First-principles data

We ran DFT-r2SCAN on a neutral Ba vacancy in Ba3SrAu4 (space group Im-3m) (32-atom cell) and found that its average outward movement of the atoms coordinating the defect site is 0.163 Å and its maximum displacement of a host atom from its unrelaxed position is 0.266 Å.
When TiNiCuAl (space group F-43m) is calculated with DFT (LDA) (remark: doubtful: it includes the strain energy of another functional's geometry), the ΔH_f is -0.51 eV atom⁻¹.
When the (001) surface of In4Bi (space group C2/m, no. 12) (11.0 Å slab) is calculated with DFT-PBEsol, the nearest-neighbor distance averaged over all atoms is 3.170 Å, the film thickness t from the outermost nuclear positions is 9.841 Å and the minimum atomic pair distance r_min is 3.112 Å.
When the (311) surface of L12 ScRh3 (7.0 Å slab) is calculated with HISS, the work function φ is 4.05 eV.
We ran DFT-r2SCAN on La6RhZn2 (space group P-62m) and found that its cell parameter a is 8.818 Å and its lattice constant c is 3.891 Å.
We ran DFT-HSE06 on Ge_i⁰ in GeSi4C2 (space group Cm, no. 8) (relative to the pure elements, supercell of 42 atoms) (remark: doubtful: it includes the strain energy of another functional's geometry) and found that its energy of formation is 2.58 eV.
We ran DFT-r2SCAN on MgZr2Pt (space group P4mm, no. 99) and found that its cell parameter a is 3.335 Å and its lattice constant c is 7.249 Å.
We ran DFT-r2SCAN on He_i⁰ in Yb2RuH6 (space group Fm-3m, no. 225) (cell size N_atoms = 36) (remark: 4f levels left out) and found that its computed largest energy gap near the Fermi level is 2.883 eV and its computed electronic gap between occupied and empty levels is 2.883 eV.
When La_Ag⁰ (next to 6 Ag, 3 Ba, 4 Ca and 1 La) in BaCa2LaAg4 (space group R-3m, no. 166) (cell size N_atoms = 32) is calculated with DFT-r2SCAN, the D(E) averaged from about 0.4 eV below to about 0.4 eV above E_F is 0.710 states/eV per atom.
When In2Ga3P3As2 (space group Cm, no. 8) is calculated with DFT-PBEsol, the computed electronic gap between occupied and empty levels is 0.139 eV.
When the (100) surface of CaPt3Si (space group I4mm, no. 107) (4.0 Å slab) is calculated with DFT-r2SCAN, the γ_surf is 1.40 J/m^2.
We ran DFT-PBEsol on Si substituting for C in Mo2C (space group Pbcn) (1 in 8) and found that its D(E) averaged from about 0.4 eV below to about 0.4 eV above E_F is 0.595 states/eV per atom.
We ran DFT-r2SCAN on a film with its surfaces parallel to the (0001) planes of TaNb2Co9 (approximately 12 Å thick, indexed in the ordered unit cell, with Al on the outermost Co sites) and found that its D(E) averaged from about 0.2 eV below to about 0.2 eV above E_F is 0.579 states/eV per atom, its spin polarization P close to the Fermi level is -31.84 % and its maximum spin magnetic moment on a single atom is 0.648 μ_B.
When Zr_Ta (site 3 of 3) in Ta3TiVC5 (space group R3m, no. 160) (1/12 substitution) is calculated with DFT-HSE06 (remark: doubtful: the cells may differ in a second way, such as a distortion that only some of them made, so their differences needn't come from the stated change), the D(E) averaged from about 0.4 eV below to about 0.4 eV above E_F is 0.234 states/eV per atom.
We ran DFT-r2SCAN on Pb_Ge in orthorhombic copper germanium selenide (1/5 substitution) and found that its D(E) averaged from about 0.4 eV below to about 0.4 eV above E_F is 0.255 states/eV per atom.
When the (100) surface of BeZn2Te3 (space group Imm2, no. 44) (8.4 Å slab) is calculated with HSE12, the computed lowest direct band-gap energy E_dir is 3.160 eV.
When the (110) surface of KAg3Te2 (space group C2/m, no. 12) (13.0 Å slab) is calculated with PBEsol+D3(BJ) (remark: doubtful: it includes the strain energy of another functional's geometry), the γ_surf is 0.68 J/m^2.
We ran DFT-r2SCAN on Nb_Ru in B2 TiRu (1/16 substitution) and found that its energy of substitution is 2.17 eV.
We ran DFT-HSE06 on the (11-20) surface of NaHS (sodium hydrosulfide) (space group R3m, no. 160) (15.5 Å slab) and found that its computed lowest direct band-gap energy E_dir is 4.221 eV.
We ran DFT-r2SCAN on Vac_As⁰ (site 1 of 3) in In2PAs (space group Pm, no. 6) (cell size N_atoms = 24) and found that its computed electronic gap between occupied and empty levels is 0.000 eV.
We ran optB88-vdW on Vac_Pt⁰ (next to 1 S and 5 Se) in TaPt2S2Se4 (space group Cm, no. 8) (relative to the pure elements, supercell of 27 atoms) (remark: doubtful: it includes the strain energy of another functional's geometry) and found that its energy of formation is 1.37 eV.
We ran r2SCAN+D3(BJ) on ScIrSn (space group P-62m) and found that its D(E) averaged from about 0.2 eV below to about 0.2 eV above E_F is 0.491 states/eV per atom.
We ran HSEsol on the (11-20) surface of GaAl3BAs5 (space group R3m, no. 160) (3.9 Å slab) (remark: doubtful: it includes the strain energy of another functional's geometry) and found that its γ_surf is 0.58 J/m^2.
We ran DFT-PBEsol on CuMnTe2 (space group P-4m2) and found that its D(E) averaged from about 0.4 eV below to about 0.4 eV above E_F is 0.413 states/eV per atom, its spin polarization P close to the Fermi level is 75.63 % and its maximum spin magnetic moment on a single atom is 3.907 μ_B.
We ran B3LYP on Ir_Hf in t-hafnium oxide (1/8 substitution) and found that its computed largest energy gap near the Fermi level is 2.495 eV, its computed electronic gap between occupied and empty levels is 2.495 eV, its total spin moment per cell is 1 μ_B and its maximum spin magnetic moment on a single atom is 0.586 μ_B. Measurements on HfO2 (phase not stated) find a band gap of 6.0 eV (gate dielectric).
We ran rVV10 on Nb substituting for W (next to 6 Se) in W3MoS2Se6 (space group Cm) (1 in 6) and found that its energy of substitution is -0.82 eV.
We ran r2SCAN+rVV10 on Pd_Co in Sc2RuCo (space group P4/mmm, no. 123) (1/8 substitution) and found that its energy of substitution is -1.56 eV.
We ran DFT-HSE06 on a neutral Sb interstitial in Ra2MgSb2 (space group Ibam) (30-atom cell, from the pure elements) (remark: doubtful: it includes the strain energy of another functional's geometry) and found that its energy of formation is 2.00 eV.
When Ti_V (site 3 of 3) in HfV3Al2C2 (space group P3m1, no. 156) (1/12 substitution) is calculated with DFT-r2SCAN, the energy of substitution is -0.44 eV.
When Ga substituting for Zn in Cu2ZnSiS4 (space group Pmn21) (1 in 4) is calculated with DFT-HSE06, the cell parameter a is 7.501 Å, the length of lattice vector b is 6.441 Å, the lattice constant c is 6.146 Å, the average distance from the dopant site to its 4 nearest neighbors is 2.481 Å and the lattice volume change on a per-atom basis is 1.255 %.
When In_Al⁰ (next to 4 As) in In4Al4P3As5 (space group Cm, no. 8) (cell size N_atoms = 32) is calculated with DFT-HSE06, the average outward movement of the atoms coordinating the defect site is 0.139 Å and the maximum displacement of a host atom from its unrelaxed position is 0.155 Å.
When Co2HfSi2 (space group I4/mmm, no. 139) is calculated with PBEsol+DMFT, the largest long-lived d-shell local moment in the paramagnetic state is 0.123 μ_B and the maximum short-time (τ = 0) d-shell moment is 1.347 μ_B.